With PBE, we obtain for YTaO4 [P21] an electron effective mass of 1.50 mₑ. Calculations on Cu2CdSnO4 [C2/m] (-2% biaxial strain in the (001) plane) with PBEsol (remark: doubtful: the gap is so narrow that the bands may be inverted) yield an electron effective mass of 0.49 mₑ. Calculations on GaAuSSe [Cm] with PBE+D3(BJ) yield a mean Fermi velocity ⟨vF⟩ of 2.919 10⁵ m/s. Calculations on ZrSiC2 [P63mc] (under biaxial strain of +2.4% in the (0001) plane, other dimensions fixed) with HSEsol yield a calculated direct band gap of 1.653 eV.